When CsFeO₂ in Ima2 is calculated with r2SCANh, the formation energy per atom is -1.85 eV atom⁻¹.
When LuHfNbO₆ in Pc is calculated with PBE, the formation energy per atom is -3.19 eV atom⁻¹.